{"compound": "Mg9Si5", "space_group": "P63/m, no. 176", "system": "Ag_Mg center (4-fold site), 1 out of 18", "method": "rVV10", "density of states within about 0.4 eV of the Fermi level [states/eV per atom]": 0.221}
{"compound": "BaSrTiNbO6", "space_group": "F-43m, no. 216", "system": "K_Sr center, 1 out of 4", "method": "PBEsol", "remark": "doubtful: the k-mesh, or the interpolation on it, may be too coarse", "density of states within about 0.4 eV of the Fermi level [states/eV per atom]": 0.174}
{"compound": "Ti4AlN2O", "space_group": "Amm2, no. 38", "method": "PBEsol", "density of states within about 0.4 eV of the Fermi level [states/eV per atom]": 0.448}
{"compound": "ZrRhGa", "space_group": "P-62m, no. 189", "system": "Sc_Zr center, 11.1% Sc substitution", "method": "r2SCAN+SOC", "remark": "doubtful: the cells may differ in a second way, such as a distortion that only some of them made, so their differences needn't come from the stated change", "density of states within about 0.4 eV of the Fermi level [states/eV per atom]": 0.530}
{"compound": "ScZrN2", "space_group": "R-3m, no. 166", "system": "O_N center, 1 out of 14", "method": "LDA", "density of states within about 0.4 eV of the Fermi level [states/eV per atom]": 0.247}
{"compound": "Fe3Al4", "space_group": "C2/m, no. 12", "system": "Sn_Al center (10-fold site), 4.17% Sn substitution", "method": "PBEsol", "density of states within about 0.4 eV of the Fermi level [states/eV per atom]": 0.637, "spin polarisation near the Fermi level [%]": -34.78, "net spin moment of the cell [μB]": 28.93, "largest spin moment on one atom [μB]": 1.978}
{"compound": "In3Ga3Se8", "space_group": "R-3m", "system": "S substituting for Se (next to 2 Ga and 2 In), 1 in 16", "method": "HSE06", "density of states within about 0.4 eV of the Fermi level [states/eV per atom]": 0.238}
{"compound": "Zr2PdAu", "space_group": "P4/mmm", "system": "Cd substituting for Au, 1 in 8", "method": "r2SCAN+SOC", "density of states within about 0.4 eV of the Fermi level [states/eV per atom]": 0.961}
{"compound": "anti-ThCr2Si2-type La2BiO2", "system": "H_O center, 1 out of 10", "method": "LDA", "density of states within about 0.4 eV of the Fermi level [states/eV per atom]": 0.174}
{"compound": "NbNiB", "space_group": "P-62m, no. 189", "system": "Co_Ni center, 1 out of 9", "method": "PBEsol", "density of states within about 0.4 eV of the Fermi level [states/eV per atom]": 0.621, "spin polarisation near the Fermi level [%]": -0.89, "net spin moment of the cell [μB]": 0.339, "largest spin moment on one atom [μB]": 0.240}
{"compound": "Ca2Co2CuO5", "space_group": "Amm2, no. 38", "method": "r2SCAN", "density of states within about 0.4 eV of the Fermi level [states/eV per atom]": 0.310, "spin polarisation near the Fermi level [%]": -54.93, "largest spin moment on one atom [μB]": 2.332}
{"compound": "MoRu2Si", "space_group": "P4/mmm, no. 123", "system": "neutral Mo_Si center, 32-atom simulation cell", "method": "PBEsol", "density of states within about 0.4 eV of the Fermi level [states/eV per atom]": 0.591}